a regular Al-O bond near the interface of amorphous Al2O3 on amorphous InGaZn4O7, 1.3 Å into the amorphous Al2O3 from interface 2, total charge 0, reaction: Al-O + H2 → Al-H + H-O / DFT (r2SCAN) (remark: one path at one site in one model; not checked against measurements) / reaction energy ΔEr (EFS − EIS) 2.03 eV